Calculations on Ga4PAs3 (space group Amm2, orthorhombic) with PET-OMat-S (machine-learned potential) yield an orientation-averaged phonon thermal conductivity at 300 K of 26.12 W m⁻¹ K⁻¹ and a direction-averaged lattice contribution to the thermal conductivity at 300 K with every element isotopically pure of 26.55 W m⁻¹ K⁻¹. Calculations on SnSi3 (space group P-6m2) (-0.5% uniaxial strain along [0001]) with DFT-PBEsol yield a theoretical band gap of 0.00 eV. Calculations on Co3GdB2 (space group P6/mmm, hexagonal) with LDA+U yield a DOS near EF (about ±0.4 eV) of 0.606 states/eV per atom, a near-EF spin polarization of 4.25 % and a largest atomic spin magnetic moment of 6.918 Bohr magnetons. With MACE-MPA-0 (machine-learned potential), we obtain for BaAu2P4 (space group Fddd) an E_form of -0.47 eV atom⁻¹.